Crystal & Symmetry & Theory & Remark & Result \\
\hline
Mg8Zr2As3Se7 & P-6m2, No. 187 & LDA & the magnetic order is undecided & net magnetic moment 0.0 μB/atom \\
Na2LiAs & F-43m & r²SCAN+rVV10 & - & calculated band gap 1.5 eV \\
Li2Mn(OH)6 & P31c, No. 159 & r²SCAN+rVV10 & - & volume 7 Å³/atom \\
VWO5 & P4/nmm, No. 129 & PBE & - & volume 15 Å³/atom \\
L12 ScGa3 & - & PBEsol & - & formation energy -0.6 eV/atom \\
double perovskite Sr2NiReO6 & - & r²SCAN+U+rVV10 & the magnetic order is undecided & net magnetic moment 0.3 μB/atom \\
Fe3Ir3Ga2 & P4/nmm, No. 129 & r2SCAN & - & density 13.88 g/cm³; energy above competing phases 14 meV/atom; cohesive energy 5.45 eV/atom; states at Fermi level 0.30 per eV per atom \\
Cs2HgSn & Cmcm & r2SCAN & - & net magnetic moment 0.0 μB/atom \\